DFT results

r²SCAN gives Ag3RhHfO5 (space group Cmc21) a calculated lowest direct bandgap of 1.34 eV.

r²SCAN predicts that CaO<sub>5</sub>Ti<sub>2</sub> (space group P4<sub>2</sub>/mnm) (spin polarisation off) has a calculated lowest direct bandgap of 2.92 eV.

HSE06 gives Na2NiCoO4 (space group P2/c) a calculated lowest direct bandgap of 2.25 eV.

r2SCAN+rVV10 gives Ag<sub>3</sub>Cl<sub>6</sub>Ru (space group C2/m) a calculated lowest direct bandgap of 0.35 eV.

HSE06 gives CuO<sub>6</sub>S<sub>2</sub>Sr (space group P2<sub>1</sub>) a calculated lowest direct bandgap of 1.59 eV and a calculated density of 3.71 g/cc.

HSE06 predicts that IScTe (space group Pmmn) has a calculated lowest direct bandgap of 1.43 eV.

HSEsol gives Ag3VO4 (space group P212121) a calculated lowest direct bandgap of 2.89 eV, a calculated density of 6.12 g/cc and an energy above the lowest-energy combination of other phases of 50 meV/atom.

r2SCAN+rVV10 predicts that Hg<sub>2</sub>Te<sub>5</sub>Zn<sub>3</sub> (space group P-4m2) has a calculated lowest direct bandgap of 0.38 eV.